Calculated properties

compound  space group  functional  result
intermetallic Rh5AuIn4  P4/mmm  r2SCAN  interband ε2 (3 eV) 11; interband ε2 (5 eV) 8.4
Ca4AsTe2Br  P2/m  r2SCAN + SOC  valence spin splitting 0.00 meV; valence spin splitting coefficient α 0.00 eV Å; conduction spin splitting 0.00 meV; conduction spin splitting coefficient α 0.00 eV Å
intermetallic Nb4Sn3  I4/mmm  r2SCAN  volume 19.6 Å³/atom
Y6Sn2SbSe3  C2/m  r2SCAN+rVV10  states at the Fermi level per eV per atom of its element (Y 4d) 0.31; states at the Fermi level per eV per atom of its element (Sn 5s) 0.001; states at the Fermi level per eV per atom of its element (Sn 5p) 0.17; states at the Fermi level per eV per atom of its element (Sb 5s) 0.002; states at the Fermi level per eV per atom of its element (Sb 5p) 0.076; states at the Fermi level per eV per atom of its element (Se 4p) 0.048
lutetium germanide (Lu5Ge3)  P63/mcm  r2SCAN  absorption of a small sphere in water (400 to 700 nm) 13 μm²/μm³; absorption of a small sphere in water (700 to 1350 nm) 4.7 μm²/μm³
lanthanum magnesium zinc sulfide (La2MgZnS5)  Cmc21  r2SCAN  gap slope with pressure -22.0 meV/GPa; computed gap slope with log volume 1.67 eV; computed least direct gap slope with log volume 0.94 eV; hydrostatic bulk modulus 76.0 GPa
intermetallic Mg3Pd4Sn  I4/mmm  r2SCAN  mean Bader charge (Mg) 1.60 e; mean Bader charge (Pd) -1.29 e; mean Bader charge (Sn) 0.37 e
gadolinium bismuth oxide (Gd3Bi5O12)  I-43m  r2SCAN  field gradient Vzz (Gd) -18.1 ×10²¹ V/m²; field gradient's asymmetry (Gd) 0.00; quadrupole coupling size (Gd) 557 MHz; highest NQR line (Gd) 279 MHz
RbSrVSe4  P21/m  HSE06  computed least direct gap 1.92 eV; computed band gap with spin-orbit coupling 1.84 eV
Cs4YF7  C2/m  r2SCAN  electron density of states mass 0.58 m_e; effective density of conduction states at 300 K 1.1e+19 per cm³; distance to the next conduction band 1.06 eV; hole mass 24 m_e; hole density of states mass 19 m_e; effective density of valence states at 300 K 2.1e+21 per cm³
intermetallic Nb3W2Mo  Imma  r2SCAN  colour CIELAB (L*) 78; colour CIELAB (a*) 2; colour CIELAB (b*) -1; colour CIELAB (C*) 2
intermetallic Ca4In2Al  R-3m  r2SCAN  field gradient Vzz (In) -0.86 ×10²¹ V/m²; field gradient's asymmetry (In) 0.00; quadrupole coupling size (In) 16.1 MHz; highest NQR line (In) 2.69 MHz; field gradient Vzz (Al) 0.13 ×10²¹ V/m²; field gradient's asymmetry (Al) 0.00